DFT results

* gaseous Ru(NMe2), name: (dimethylamido)ruthenium: ωB97M-V//ωB97X-D3(BJ) (remark: not checked against measurements; spin-contaminated) vertical electron affinity 0.61 eV, adiabatic electron affinity 0.68 eV, anion vertical detachment energy 0.66 eV
* gaseous Ta(NtBu)H, name: (tert-butylimido)hydridotantalum: B2GP-PLYP-D3(BJ)//ωB97X-D3(BJ) (remark: not checked against measurements; a ground state's spin is unsure; lacks the spin-orbit correction; spin-contaminated) vertical electron affinity 0.68 eV, adiabatic electron affinity 0.79 eV
* gaseous TiCl2(OEt), name: dichloro(ethoxo)titanium: ωB97M-V//ωB97X-D3(BJ) (remark: not checked against measurements; spin-contaminated) vertical electron affinity 0.91 eV
* gaseous CCl2Br2, name: dibromodichloromethane: ωB97M-V//ωB97X-D3(BJ) (remark: not checked against measurements) vertical electron affinity 0.21 eV, adiabatic electron affinity 1.43 eV, anion vertical detachment energy 2.93 eV
* gaseous MoOI2, name: diiodooxomolybdenum: ωB97M-V//ωB97X-D3(BJ) (remark: not checked against measurements; probably a little low, as the bonds to iodine come out too short) vertical electron affinity 2.35 eV, anion vertical detachment energy 2.50 eV
* gaseous GeFI2, name: fluorodiiodogermyl radical: CCSD(T)//ωB97X-D3(BJ) (remark: not checked against measurements; probably a little low, as the bonds to iodine come out too short) vertical electron affinity 2.99 eV, anion vertical detachment energy 4.08 eV
* gaseous V(SH), name: (sulfanyl)vanadium: CCSD(T)//ωB97X-D3(BJ) (remark: not checked against measurements; not a one-electron transition, so may not be a spectrum's first strong band) vertical electron affinity 1.05 eV, anion vertical detachment energy 1.21 eV
* gaseous RuCl, name: ruthenium monochloride: CCSD(T)//ωB97X-D3(BJ) (remark: not checked against measurements; includes a large, rough spin-orbit shift; not a one-electron transition, so may not be a spectrum's first strong band) vertical electron affinity 1.52 eV, anion vertical detachment energy 1.64 eV